Simulation summary

PdNiGeSi [Pmn21] was studied in PBE, where its lattice constant a equals 3.428 Å, its lattice constant b equals 5.597 Å, its lattice constant c equals 6.031 Å, its density equals 7.630 g/cm³, its mean distance to the nearest neighbour equals 2.392 Å and its shortest distance between two atoms equals 2.350 Å.
Within PBEsol, SnSi5C6 [P3m1] is found to have a lattice constant a of 3.157 Å and a lattice constant c of 15.58 Å.